Calculated properties

According to r2SCAN meta-GGA, PdSi (Pnma) (MnP-type, b < a < c, uniaxial tension along [001], all other stress components relaxed) has a bond distance r_Pd–Si (bond with the largest elongation, ε_tensile = 12.5%) of 2.701 Å, a bond distance r_Pd–Si (bond with the largest elongation, ε_tensile = 15%) of 2.761 Å, a bond distance r_Pd–Si (bond with the largest elongation, ε_tensile = 17.5%) of 2.833 Å and a bond distance r_Pd–Si (bond with the largest elongation, ε_tensile = 20%) of 2.947 Å.